BaCaMgAs2 (Cmc21)
functional: HSE06 with spin–orbit coupling
undoped conductivity over relaxation time (a, 600 K): 5.1e-05 ×10¹⁸ per Ω m s
undoped conductivity over relaxation time (a, 900 K): 0.0046 ×10¹⁸ per Ω m s
undoped conductivity over relaxation time (b, 600 K): 1.4e-05 ×10¹⁸ per Ω m s
undoped conductivity over relaxation time (b, 900 K): 0.0011 ×10¹⁸ per Ω m s
undoped conductivity over relaxation time (c, 600 K): 4.2e-05 ×10¹⁸ per Ω m s
undoped conductivity over relaxation time (c, 900 K): 0.0035 ×10¹⁸ per Ω m s

Rb₃As (rubidium arsenide) (P6₃/mmc)
functional: HSE06 with spin–orbit coupling
undoped conductivity over relaxation time (300 K): 0.0023 ×10¹⁸ per Ω m s
undoped conductivity over relaxation time (600 K): 0.27 ×10¹⁸ per Ω m s
undoped conductivity over relaxation time (900 K): 1.5 ×10¹⁸ per Ω m s

Ca2 Sr1 Te3 (Immm)
functional: r²SCAN with spin–orbit coupling
undoped conductivity over relaxation time (900 K): 0.00020 ×10¹⁸ per Ω m s

Bi2 Ca2 O7 (Imma)
functional: r²SCAN with spin–orbit coupling
remark: The undoped crystal's own electrons and holes change the coefficient by 10 μV/K or more up to 10¹⁹ per cm³ at 900 K, and the second set's often at heavier doping and lower temperature too. Those values, of which some even have their sign reversed, hang on the gap, and on giving electrons and holes the same relaxation time. r2SCAN usually makes a gap too narrow. HSE06 gives these bands a gap of 1.93 eV
undoped conductivity over relaxation time (a, 600 K): 0.00051 ×10¹⁸ per Ω m s
undoped conductivity over relaxation time (a, 900 K): 0.026 ×10¹⁸ per Ω m s
undoped conductivity over relaxation time (b, 600 K): 0.00061 ×10¹⁸ per Ω m s
undoped conductivity over relaxation time (b, 900 K): 0.030 ×10¹⁸ per Ω m s
undoped conductivity over relaxation time (c, 600 K): 0.00060 ×10¹⁸ per Ω m s
undoped conductivity over relaxation time (c, 900 K): 0.029 ×10¹⁸ per Ω m s

As3 Ca1 (P1̄)
functional: r²SCAN with spin–orbit coupling
remark: The undoped crystal's own electrons and holes change the coefficient by 10 μV/K or more up to 10¹⁹ per cm³ at 300 K, up to 10²⁰ at 600 K and up to 10²⁰ at 900 K, and the second set's often at heavier doping and lower temperature too. Those values, of which some even have their sign reversed, hang on the overlap, and on giving electrons and holes the same relaxation time. r2SCAN can close a real gap
undoped conductivity over relaxation time (300 K): 2.2 ×10¹⁸ per Ω m s
undoped conductivity over relaxation time (600 K): 4.9 ×10¹⁸ per Ω m s
undoped conductivity over relaxation time (900 K): 8.5 ×10¹⁸ per Ω m s

hexagonal gallium telluride (P6₃/mmc)
functional: r²SCAN with spin–orbit coupling
remark: The undoped crystal's own electrons and holes change the coefficient by 10 μV/K or more up to 10¹⁸ per cm³ at 600 K and up to 10¹⁹ at 900 K, and the second set's often at heavier doping and lower temperature too. Those values hang on the gap, and on giving electrons and holes the same relaxation time. r2SCAN usually makes a gap too narrow. HSE06 gives these bands a gap of 0.78 eV
undoped conductivity over relaxation time (a, 300 K): 0.00021 ×10¹⁸ per Ω m s
undoped conductivity over relaxation time (a, 600 K): 0.044 ×10¹⁸ per Ω m s
undoped conductivity over relaxation time (a, 900 K): 0.35 ×10¹⁸ per Ω m s
undoped conductivity over relaxation time (c, 300 K): 0.00045 ×10¹⁸ per Ω m s
undoped conductivity over relaxation time (c, 600 K): 0.090 ×10¹⁸ per Ω m s
undoped conductivity over relaxation time (c, 900 K): 0.64 ×10¹⁸ per Ω m s

Cu1 Ga1 S1 Se1 (Cc)
functional: HSE06 with spin–orbit coupling
undoped conductivity over relaxation time (best conducting, 900 K): 0.00011 ×10¹⁸ per Ω m s
undoped conductivity over relaxation time (second, 900 K): 9.9e-05 ×10¹⁸ per Ω m s
undoped conductivity over relaxation time (third, 900 K): 9.8e-05 ×10¹⁸ per Ω m s

IrGa2 (Cmcm)
functional: r²SCAN with spin–orbit coupling
remark: The undoped crystal's own electrons and holes change the coefficient by 10 μV/K or more up to 10²¹ per cm³ at 300 K, up to 10²¹ at 600 K and up to 10²¹ at 900 K, and the second set's often at heavier doping and lower temperature too. Those values hang on the overlap, and on giving electrons and holes the same relaxation time. HSE06 gives these bands no gap
undoped conductivity over relaxation time (300 K): 390 ×10¹⁸ per Ω m s
undoped conductivity over relaxation time (600 K): 380 ×10¹⁸ per Ω m s
undoped conductivity over relaxation time (900 K): 380 ×10¹⁸ per Ω m s